Formula, Symmetry, System, Theory, Remark, Result
TiZrBa2O6, "P4mm, tetragonal", "(1,1) superlattice", r²SCAN, -, volume per atom 14.0 Å³/atom
Ga2PtPdLa2N2, "P-4m2, tetragonal", "(1,1) superlattice", GGA-PBEsol, -, ΔE_f -1.04 eV per atom
TaRhCuPt3, R3m, -, PET-OMat-S (machine-learned potential), -, volume per atom 15.5 Å³/atom
NbSeS, "R3m, rhombohedral", "(1,1) superlattice", rev-vdW-DF2, -, electronic density of states near the Fermi level (within about 0.4 eV) 0.546 states/eV per atom
Sr2InSi, Amm2, -, r²SCAN, -, volume per atom 32.1 Å³/atom
ordered Sn0.5Ge0.5S2, "I-4, tetragonal", "(1,1) superlattice", GGA-PBEsol, -, ΔE_f -0.33 eV per atom
BaSrAg4Pd2, Amm2, 1 + 1 superlattice, vdW-DF2, doubtful: it includes the strain energy of another functional's geometry, ΔE_f -0.41 eV per atom
K2ZnCdF6, P4/mmm, 1 + 1 superlattice, BLYP+D3(BJ), doubtful: it includes the strain energy of another functional's geometry, ΔE_f -2.71 eV per atom